First-principles data

- diamond cubic Si (Fd$\bar{3}$m), Zn substitutional adjacent to Cu at an interstitial site, charge 0, spin 1/2, about Cs symmetry, nucleus: Cu with 1 Zn at 2.32 Å and 7 Si at 2.52 to 2.89 Å, part of the defect, 2.53 Å from the atom with the most spin: hybrid DFT (HSE06) (remark: transition-metal guests' couplings missed their lab check; the orbital term is left out, and may be large) dipolar ⁶³Cu hyperfine coupling A$_{dip}$ (A∥ = A$_{iso}$ + 2A_dip) -23.7 MHz
- zincite (ZnO), Cu incorporated on the Zn sublattice adjacent to an O vacancy, charge +2, spin 1/2, about Cs symmetry, nucleus: Cu with 3 O at 1.85 to 1.89 Å, part of the defect and with the most spin: PBEsol on HSE06 geometries (remark: transition-metal guests' couplings missed their lab check; the orbital term is left out, and may be large) dipolar ⁶³Cu hyperfine coupling A$_{dip}$ (A∥ = A$_{iso}$ + 2A_dip) -190 MHz
- alpha-quartz SiO$_2$ (P3$_2$21), B incorporated on the Si sublattice adjacent to Cu at an interstitial site, charge -1, spin 1/2, about C2 symmetry, nucleus: Cu with 2 O at 2.07 Å and 1 Si at 2.34 Å, part of the defect and with the most spin: r2SCAN on HSE06 geometries (remark: transition-metal guests' couplings missed their lab check; this charge is never the stable one; the orbital term is left out, and may be large) dipolar ⁶³Cu hyperfine coupling A$_{dip}$ (A∥ = A$_{iso}$ + 2A_dip) 31.9 MHz
- 4H-SiC (P6$_3$mc), Cu incorporated on the Si sublattice, 4H polytype, charge +1, spin 1, on the hexagonal site of Si, about C1 symmetry, nucleus: Cu with 4 C at 2.00 to 2.02 Å, part of the defect, 2.01 Å from the atom with the most spin: hybrid DFT (HSE06) (remark: transition-metal guests' couplings missed their lab check; the orbital term is left out, and may be large) dipolar ⁶³Cu hyperfine coupling A$_{dip}$ (A∥ = A$_{iso}$ + 2A_dip) -45.9 MHz
- α-Al$_2$O$_3$ (R$\bar{3}$c), Cu incorporated on the Al sublattice, charge +1, spin 1/2, about C1 symmetry, nucleus: Cu with 6 O at 1.86 to 1.99 Å, part of the defect and with the most spin: r2SCAN on HSE06 geometries (remark: transition-metal guests' couplings missed their lab check; the orbital term is left out, and may be large) dipolar ⁶³Cu hyperfine coupling A$_{dip}$ (A∥ = A$_{iso}$ + 2A_dip) -143 MHz
- HfZrO$_4$ (Pc), Cu incorporated on the Hf sublattice, polar orthorhombic phase, Hf and Zr in alternate (001) planes, charge -2, spin 1/2, about C1 symmetry, nucleus: Cu with 5 O at 1.99 to 2.21 Å, part of the defect and with the most spin: PBEsol on HSE06 geometries (remark: transition-metal guests' couplings missed their lab check; the orbital term is left out, and may be large) dipolar ⁶³Cu hyperfine coupling A$_{dip}$ (A∥ = A$_{iso}$ + 2A_dip) -230 MHz